- Sn₂Cu₂Au₃Ag [Pm], neutral V_Ag center, 32-atom supercell: r2SCAN+D3(BJ) density of states within about 0.4 eV of the Fermi level 0.329 states/eV per atom
- Ru₂LaSi₂N(100) [I4/mmm], 10.2 Å thin film: r²SCAN surface energy 2.05 J/m²
- In2PAs [Pca21]: HSE06 (remark: doubtful: the gap is so narrow that the bands may be crossed or inverted) calculated band gap 0.11 eV
- BaCuP2O7 [P-1], Sr substituting for Ba, 1 in 4: r²SCAN net spin moment of the cell 4 μB, largest spin moment on one atom 0.734 μB
- PbSnS2, (10-10) film, about 8 Å thick ({211} on the underlying cubic axes), with Hg for the outermost Pb: N12-SX calculated band gap 0.66 eV
- dreyerite (VBiO₄): optB88-vdW calculated widest gap near the Fermi level 2.718 eV, calculated gap between filled and empty levels 2.718 eV
- ZnSc₂O₄ [R3m], N_O center (site 2 of 4), 1 in every 16 substituted: MS-PBEl (remark: doubtful: it includes the strain energy of another functional's geometry) substitution energy 5.56 eV
- NiMgP₂O₇ [C2], N_O center (site 1 of 4), 1 in every 21 substituted: WC net spin moment of the cell 7 μB, largest spin moment on one atom 1.680 μB
- keatite (SiO2) [P43212], Ag substituting for Si (site 1 of 2), 1 in 12: PBEsol net spin moment of the cell 1 μB, largest spin moment on one atom 0.157 μB
- Nb₂Ta₃HfN₆ [P3m1], neutral Nᵢ center, 48-atom supercell: HISS density of states within about 0.4 eV of the Fermi level 0.156 states/eV per atom
- BeCsF₃(100) [P2₁2₁2₁], 9.6 Å thin film: r²SCAN (remark: doubtful: it includes the strain energy of another functional's geometry) surface energy 0.29 J/m²
- AgAuSr(110) [Pnma], 7.9 Å thin film: r2SCAN+SOC work function 3.30 eV